{"formula": "MgMn5O7F", "sg": "R3m", "xc": "r2SCAN+U", "maximum zone-center phonon frequency without the nonanalytic correction [1/cm]": 604, "IR intensity ratio I_max/ΣI [%]": 28, "integrated molar absorption coefficient of the strongest IR line [km/mol per formula unit]": 2366, "volume-normalised total infrared band strength [km/mol per Å³]": 52.81, "ν (strongest IR line) [1/cm]": 501}